Calculated properties

We ran DFT (r2SCAN) on Cr2Al in I4/mmm and found that its maximum local moment m_max is 2.38 μB, its saturation magnetisation μ_0M_s is 0.00 T, its spin polarization ratio at the Fermi energy (absolute value) is 0.0 % and its magnetic energy difference ΔE = E_other − E_FM (lowest-energy other order) is -279 meV per magnetic atom. Experiment gives it an ordered moment of 0.92 μB (β, for Cr, low-temperature limit).